Formula, Symmetry, Case, Functional, Remark, Result
Ge, -, "substitutional Al next to interstitial H, at the measured lattice, charge 0, atom: Al with 1 H at 1.69 Å and 3 Ge at 2.41 to 2.43 Å, part of the defect", r2SCAN ΔSCF, "such values missed their lab check, which had only other elements; one k-point can split like atoms by about 0.3 eV", "Al 2p core-level shift with respect to Al_Ge in the -1 charge state 0.78 eV; initial-state component of the Al 2p XPS chemical shift, referenced to aluminum substituting for germanium in the -1 charge state 0.69 eV; core-hole screening contribution to the Al 2p binding-energy shift with respect to substitutional Al_Ge with charge -1 0.09 eV"
Ni2Si, Pnma, "off-center B on Ni's site, the 4c Ni site whose nearest neighbor is Si at 2.32 Å", PBEsol + defect scattering theory, not checked against measurements, orientationally averaged specific residual resistivity (dilute limit) 21.3 μΩ cm per at.%
O-site N dopant in amorphous InGaZnO (In/Ga/Zn = 1/1/2), -, "on a host O site, original nearest neighbours Zn (1.97 Å), Zn (2.07 Å), In (2.13 Å) and In (2.29 Å)", HSE06 (relaxed in HSE06), "a learned potential made the glass; not checked against measurements, and a related check on crystals missed; one site in one model", "energy of reaction of ½N2 with the oxygen vacancy of charge 0 to give a filled site of charge -1 (Fermi level at the bottom of the conduction band, negative if energetically favourable) 0.40 eV; energy of reaction of ½N2 with the oxygen vacancy of charge +2 to give a filled site of charge -1 (Fermi level at the bottom of the conduction band, negative if energetically favourable) -0.55 eV"
Ir(211) slab, Fm-3m, "topmost Ir site, optimized 1×1 slab, 15.7 Å thick, cut between layers with spacing d = 0.78 Å", DFT-r2SCAN, -, vertical shift from the bulk lattice site (positive towards the vacuum) -0.15 Å; in-plane shift Δr_∥ from the bulk lattice site 0.10 Å; Bader charge -0.10 e; nearest-neighbour Ir-Ir distance 2.605 Å
gas-phase reaction Cu(hfac)2 → Cu(hfac)(CF3) + CF3C(O)CHCO, -, hfac: hexafluoroacetylacetonate, r2SCAN+rVV10//PBE0-D3(BJ), not checked against measurements, ΔH_298K of reaction 243.0 kJ mol⁻¹
p(2×2) asymmetric-dimer reconstruction of clean Si(100), -, "Cl atom (bonded to Ta; Cl-Ta 2.25 Å; one of 2 alike) of intact adsorbed TaCl5, surface coverage 0.85 nm⁻²", r2SCAN on r2SCAN+rVV10 geometries, "partly dissociated, with a bond stretched by over 18%; at best metastable, as a reacted form is lower", Bader charge on Cl in the ground state -0.47 e
a 4-layer stack of BN in Ab Bc Ab Bc stacking, -, "sites lettered from the bottom, anions in capitals, in an applied vertical field D/ε0, positive upward, atoms held fixed", HSE06 on r2SCAN+rVV10 geometries, not checked against measurements, calculated E_g (E_ext = 0 V/nm) 5.678 eV
Ru atom inserted into amorphous Ru50Ta50, -, "geometry-optimized from the largest cavities, site average", DFT-r2SCAN, this method missed its lab check; a learned potential made the glass; single hops understate the barrier to diffusion, minimum migration energy for one hop 1.11 eV
"AlMe3 adsorbed on fluorinated monoclinic HfO2(001), with 7.6 bridging F per nm²", -, "coverage 0.95 × 10¹⁴ cm⁻², molecular state", ωB97M-V//r2SCAN+rVV10, "not checked against measurements; one of several forms of this termination; counts from the monomer, though the vapour can be largely dimers; the surface is metastable, as it has a lower form", "energy of adsorption, negative when adsorption is favorable -1.79 eV"
acid hydrolysis of the Si–N bond in the silicon nitride cluster model Si(NH2)3-NHSiF3 by H3O⁺ in aqueous solution, -, "associative attack at 1 molar etchant, with 3 more water molecules included explicitly", LC-ωPBE-D3(BJ)/SMD//B3LYP-D4, this method missed its lab check, "ΔG(TS4) vs. separated reactants (3 H transfers, 25 °C) -29.8 kJ mol⁻¹; ΔG_IM4 relative to the sum of the isolated reactants (adduct, T = 25 °C) -111.5 kJ mol⁻¹; Gibbs energy of the fifth transition state relative to the separated reactants (Si-N breaks and H transfer, 25 °C) 4.2 kJ/mol; G_rel of the product complex (25 °C, reference: infinitely separated reactants) -101.5 kJ mol⁻¹"
am-InGaZnO4 with a surface OH concentration of 6.9 per nm², -, "O atom (in ClMoO2; bonded to Mo; accepting an H bond from O; one of 2 alike) of reacted MoO2Cl2 (split into ClMoO2 (on O) and Cl (on Ga)), surface coverage 0.86 nm⁻²", HSE06 ΔSCF on r2SCAN+rVV10 geometries, "not checked against measurements; one small patch, and a learned potential made the glass; the surface is metastable, as it has a lower form; other products may be lower", chemical shift ΔE_b of the oxygen 1s binding energy relative to oxygen bonded to molybdenum in MoO2Cl2 vapour -2.32 eV
SiH2F(SiH3) + H2O2 reaction yielding SiH2F(OSiH3) + H2O in water, -, "1 molar in pure water, molecules treated as undissociated, explicit solvent omitted", ωB97M-V/SMD//B3LYP-D4, checked against only a few measurements, ΔG_rxn at 25 °C -535.8 kJ mol⁻¹; ΔE_rxn (electronic) -553.5 kJ mol⁻¹
Al-doped polar orthorhombic ZrO2 (Pca2₁) with Al on 6.25% of cation sites and charge-compensating vacancies on 1.56% of O sites, -, "(001) film, ε_xx = ε_yy = 0%, single SQS cell (Zr30Al2O63)", r2SCAN+rVV10, -, "Al effective coordination number 5.0; d_mean(Al), bond length 1.894 Å; Zr effective coordination number 6.5; d_mean(Zr), bond length 2.137 Å; O effective coordination number 3.2; d_mean(O), bond length 2.118 Å"
gas-phase DEA reaction e⁻ + PtS → Pt + S⁻, -, -, r2SCAN-D4//ωB97X-D3(BJ), "not checked against measurements; includes a large, rough spin-orbit shift; a ground state's spin is unsure", thermochemical threshold at 0 K 2.37 eV
"O–P bond cleavage in adsorbed PO on Mo(110), leaving O* and P*", -, -, harmonic transition-state theory on rev-vdW-DF2, this method missed its lab check on barriers, "log₁₀ of the forward rate constant k_f (s⁻¹) at 200 °C 11.8; log₁₀ of the forward rate constant k_f (s⁻¹) at 300 °C 12.0; log₁₀ of the forward rate constant k_f (s⁻¹) at 400 °C 12.2; log10(k_rev/s⁻¹) at 300 °C, per site at unit coverages -3.5"
Al-substituted wurtzite Ga0.75Sc0.25N (25% cation-site substitution), -, "stress-free, Ga24Sc12Al12N48 SQS supercell, one configuration", r2SCAN+rVV10, this method missed its lab check, "ion-clamped dielectric constant perpendicular to c 5.36; extraordinary component of the high-frequency dielectric tensor, E ∥ c 5.53"
F in place of one N atom 4.3 Å below the TiN(100) surface, -, -, rev-vdW-DF2, -, perpendicular height of fluorine measured from the outermost atoms of the clean surface -4.27 Å; deviation of the fluorine atom from the regular lattice position 0.02 Å; F–Ti NN distance 2.28 Å; atoms-in-molecules (AIM) charge of fluorine -0.88 e; maximal displacement magnitude among host atoms 0.24 Å
zinc-blende SiC, -, "Mg substitutional on C, +4 charge state, Mg relaxes to an interstitial-like position next to the vacated site", DFT-PBEsol, "from a small supercell, whose images affect the defect strongly", smallest eigenvalue of the on-site force-constant matrix of Mg 7.3 eV/Å²; on-site force constant of Mg along the intermediate principal axis 15.9 eV/Å²; on-site IFC of Mg (stiffest axis) 15.9 eV/Å²
zinc-blende BP, F-43m, -, optB88-vdW//rev-vdW-DF2, not checked against measurements, formation energy from the elements (from α-boron and black phosphorus) -0.5 eV per atom
the gas-phase abstraction WH2Cp2 + OH → WHCp2 + H2O, -, -, PW6B95-D3(BJ)//ωB97X-D3(BJ), the same calculation in ωB97M-V missed its lab check on transition metals' reaction enthalpies; strong spin-orbit coupling is left out, 298 K reaction enthalpy -181.1 kJ mol⁻¹
the gas-phase silylation Si(CH3)3(N(CH3)2) + SiH4 → CH3N(CH3)Si(CH3)2SiH3 + CH4, -, -, ωB97X-D3(BJ), -, reacting Si-C bond length in reactant 1 1.87 Å; Si–C Mayer bond order in the first reactant (reacting bond) 1.13; net charge on the Si atom in reactant 1 by Hirshfeld partitioning 0.41 e; H–Si interatomic distance for the bond undergoing reaction in the second reactant 1.48 Å; Mayer bond order of the second reactant's reacting hydrogen–silicon bond 0.96
free-standing (111) slab of polar orthorhombic (Pca21) Hf0.5Zr0.5O2 with 5 cation layers, -, "polarized along c, alternating planes of hafnium and zirconium, 4 oxygen per 45 Å² of each face exchanged for 2 fluorine apiece", r2SCAN on r2SCAN+rVV10 geometries, not checked against measurements; includes the effect of the field from its faces' net charge, "surface excess energy per unit area, averaged over the top and bottom surfaces and referenced to the crystal and free HF and H2O at 0 K -0.987 J m-2; formation energy relative to bulk monoclinic P21/c and gas-phase HF and H2O at 0 K -225.0 meV per cation; reaction energy ΔE_r of the pristine film with HF, releasing H2O, per O replaced by 2 F (negative if favourable) -1.700 eV"
α-Al2O3, R-3c, "Sb on Al's site, charge +1, spin 1/2, about C3 symmetry, nucleus: O with 4 Al at 1.84 to 2.00 Å, 4.2 Å from the atom with the most spin, mean of 3 alike", r2SCAN on HSE06 geometries, this charge is never the stable one, spin-up minus spin-down electron count in the atom's Voronoi cell 0.008 electrons
gas-phase reaction SiMe3(NMe2) → SiMe2(NMe2) + Me, -, -, a collision-limit estimate on CCSD(T)//PBE0-D3(BJ), not checked against measurements, log10 of the upper-bound first-order rate constant (s⁻¹) in the high-pressure limit at 200 °C -22.9; log10 of the upper-bound first-order rate constant (s⁻¹) in the high-pressure limit at 300 °C -15.7; log10 of the upper-bound first-order rate constant (s⁻¹) in the high-pressure limit at 400 °C -10.6